Computed values

Task: estimate the r²SCAN result for LaRhPtGa2 (P4/nmm, No. 129).
Answer: nearest neighbours (Rh–Ga) 2.50 Å, nearest neighbours (Pt–Ga) 2.54 Å and nearest neighbours (La–Ga) 3.29 Å

Q: What does r²SCAN give for Cr5RhIr6 (Immm, No. 71)?
A: The nearest neighbours (Cr–Ir) is 2.64 Å and the nearest neighbours (Rh–Ir) is 2.68 Å.

Task: estimate the r²SCAN result for Fe2MnGa (P4/mmm, No. 123).
Answer: nearest neighbours (Fe–Fe) 2.54 Å and nearest neighbours (Mn–Ga) 2.54 Å

Task: estimate the r²SCAN+rVV10 result for Rb3InNp3S8 (R-3m, No. 166).
Answer: nearest neighbours (In–S) 2.70 Å, nearest neighbours (Np–S) 2.78 Å and nearest neighbours (Rb–S) 3.32 Å

Task: estimate the r²SCAN+rVV10 result for OsOBr2 (Immm, No. 71).
Answer: nearest neighbours (Os–O) 1.85 Å and nearest neighbours (Os–Br) 2.53 Å

Q: What does r²SCAN+U give for RaLaFeO4 (I4mm, No. 107)?
A: The nearest neighbours (Fe–O) is 1.92 Å, the nearest neighbours (La–O) is 2.23 Å and the nearest neighbours (Ra–O) is 2.74 Å.

Q: What does r²SCAN give for BaLaPd2As2 (P-3m1)?
A: The nearest neighbours (Pd–As) is 2.53 Å, the nearest neighbours (La–As) is 3.23 Å and the nearest neighbours (Ba–Pd) is 3.46 Å.

Task: estimate the r²SCAN result for KH2F3 (C2/c, No. 15).
Answer: nearest neighbours (H–F) 1.02 Å and nearest neighbours (K–F) 2.68 Å

Task: estimate the r²SCAN result for Y2HfPd9 (P4/mmm, No. 123).
Answer: nearest neighbours (Hf–Pd) 2.79 Å, nearest neighbours (Pd–Pd) 2.79 Å and nearest neighbours (Y–Pd) 2.87 Å

Q: What does r²SCAN give for La2Fe3B5 (C2)?
A: The nearest neighbours (B–B) is 1.65 Å, the nearest neighbours (Fe–B) is 1.90 Å and the nearest neighbours (La–B) is 2.62 Å.

Task: estimate the r²SCAN+rVV10 result for Ba3Cu2Zn2As4 (P-3m1, No. 164).
Answer: nearest neighbours (Cu–As) 2.48 Å, nearest neighbours (Zn–As) 2.57 Å and nearest neighbours (Ba–As) 3.27 Å

Task: estimate the r²SCAN result for ScHf2Pd9 (P4/mmm, No. 123).
Answer: nearest neighbours (Hf–Pd) 2.77 Å, nearest neighbours (Pd–Pd) 2.80 Å and nearest neighbours (Sc–Pd) 2.81 Å